DFT results

rutile (TiO2), Al atom occupying a Ti lattice site next to a F atom occupying an O lattice site, charge -1, spin 1/2, about C1 symmetry, nucleus: Ti with 6 O at 1.98 to 2.04 Å, with the most spin by r²SCAN on HSE06 geometries (remark: hardly checked against measurements for such a metal; much of the isotropic part may be the PAW potential's error; the orbital term is left out, and may be large; in a test radical the isotropic part was over 25% off the all-electron value) -> isotropic part of the ⁴⁷Ti hyperfine tensor 8.67 MHz